DFT results

| Compound | System | Method | Remark | E_B(Co 2p3/2) − E_B(substrate Co 2p3/2) [eV] |
|---|---|---|---|---|
| bare Co(0001) | surface Co atom (bonded to 9 Co, and to 2 C and O of the adsorbate; 0.1 Å above the adsorbate-free surface's top heavy atom) beside intact adsorbed acetylacetone (enol), coverage 1.19 per nm² | RPBE ΔSCF on r2SCAN+rVV10 geometries | its lab check passed, but had no case like this; about the mean of a spin-split line | -0.13 |
| adsorbate-free (111) surface of CoSi2 with Si/Co/Si as its top three atomic layers | surface Co atom (bonded to 7 Si, and to S of the adsorbate; 0.7 Å below the adsorbate-free surface's top heavy atom) beside reacted SOCl2 (split into OS (on Co and Si) and 2 × Cl (on Co and Si)), coverage 0.91 per nm² | PBEsol ΔSCF on r2SCAN+rVV10 geometries | its lab check passed, but had no case like this; other products may be lower | 0.00 |